Simulation summary

Bi2CrS4 (space group C2/m, no. 12) / r2SCAN+rVV10 / mean atomic volume: 21.4 Å3/atom
MgCoTe3 (space group P2_1, no. 4) / r2SCAN+rVV10 / mean atomic volume: 26.8 Å3/atom
BiSbS (space group Pmmn, no. 59) / r2SCAN+rVV10 / mean atomic volume: 28.0 Å3/atom
YTiRuO6 (space group P-31c) / r²SCAN / mean atomic volume: 12.2 Å3/atom
GeSiS (space group P4/mmm, no. 123) / r2SCAN+rVV10 / mean atomic volume: 26.2 Å3/atom
Cu4Si (space group I4/m, no. 87) / r²SCAN / mean atomic volume: 11.6 Å3/atom
SnRu2Se4 (space group Pca21) / r2SCAN+rVV10 / mean atomic volume: 19.3 Å3/atom
CoAlCrBSe6 (space group P-3, no. 147) / r2SCAN+rVV10 / mean atomic volume: 20.3 Å3/atom
CoInTeO5 (space group P2_1/c, no. 14) / r2SCAN+U+rVV10 / mean atomic volume: 13.4 Å3/atom
HfRuTaO7 (space group P2/c, no. 13) / r2SCAN+rVV10 / mean atomic volume: 11.6 Å3/atom
YAu3S3 (space group C2/c) / r2SCAN+rVV10 / mean atomic volume: 22.2 Å3/atom
YAg2ScO4 (space group Pbcn) / r²SCAN / mean atomic volume: 15.1 Å3/atom